Within r²SCAN, Ti3Nb3Sn2 (space group Pmm2) is found to have a magnetization of 0.28 T and a degree of spin polarisation at the Fermi energy of 14 %. CrNbO4 (space group Pbcn) was studied in r2SCAN+U, where its mean Bader basin volume V_Bader of Cr equals 7.5 Å^3, its mean Bader basin volume V_Bader of Nb equals 9.0 Å^3 and its mean Bader basin volume V_Bader of O equals 11.8 Å^3.